DFT results

| Formula | Space group | Case | Functional | Remark | Result |
|---|---|---|---|---|---|
| Mo (molybdenum) | Im3̄m, No. 229 | randomly placed Sn atoms on Mo sites, 3.0 defects per 100 lattice sites | PBEsol | - | minimum Sn–Sn nearest-neighbor distance 2.88 angstrom; smallest separation between any tin atom and its nearest molybdenum neighbour 2.72 angstrom; minimum Mo–Mo nearest-neighbor distance 2.58 angstrom |
| a Si dangling bond (backed by three N) with added S near the interface of SiO2 on Si3N4 | - | 6.8 Å into the amorphous Si3N4 from interface 1 | HSE06 | one site in one model; shallow levels aren't counted; a lower structure may be missing; the passivant also bonds to other atoms; the passivant doesn't stay bonded at the defect; the defect moves or rebonds away from this site; its rebonding leaves an atom further out short of a bond | stable charge state at the VBM of amorphous Si₃N₄ 3 e; most stable charge state when E_F lies at the CBM of a-Si₃N₄ -3 e |